* SiC (P6_3mc), triple Shockley stacking fault (3SSF) (5,3) on (0001), polytype 4H (Ramsdell), Zhdanov stacking sequence running towards the Si face: PBEsol on r2SCAN geometries potential energy offset for electrons across the fault, cation-face side minus anion-face side -0.249 eV
* InAs (F-43m), 3-layer microtwin on (111), for the two interfaces together: LDA on r2SCAN geometries potential energy offset for electrons across the fault, cation-face side minus anion-face side 0.015 eV
* ZnS (F-43m), (111) ISF, 3% compressive strain normal to the plane, including the work done against the constant normal stress: LDA on r2SCAN geometries potential energy offset for electrons across the fault, cation-face side minus anion-face side 0.014 eV
* ZnTe (F-43m), coherent twin boundary on (111), a rotation twin, under 3% compressive strain along the plane's normal, counting the work against that constant stress: LDA on r2SCAN geometries potential energy offset for electrons across the fault, cation-face side minus anion-face side -0.018 eV
* AlSb (F-43m), 3-layer microtwin on (111), for the two interfaces together: LDA on r2SCAN geometries potential energy offset for electrons across the fault, cation-face side minus anion-face side 0.007 eV
* GaN (P63mc), I1 stacking fault on (0001), under 3% compressive strain along the plane's normal, counting the work against that constant stress: PBEsol on r2SCAN geometries potential energy offset for electrons across the fault, cation-face side minus anion-face side -0.125 eV
* ZnSe (F-43m), (111) ISF, εxx = εyy = −2%, with x and y in the plane: PBEsol on r2SCAN geometries potential energy offset for electrons across the fault, cation-face side minus anion-face side -0.006 eV
* CdS (F-43m), extrinsic stacking fault (ESF) on (111): HSE06 on r2SCAN geometries potential energy offset for electrons across the fault, cation-face side minus anion-face side 0.078 eV